Ca4TiN4 [P-1], tantalum-on-titanium substitution, 1 out of 4 by r2SCAN+rVV10 (remark: doubtful) → total spin magnetic moment of the cell 0.333 μ_B, largest local magnetic moment (spin contribution) 0.018 μ_B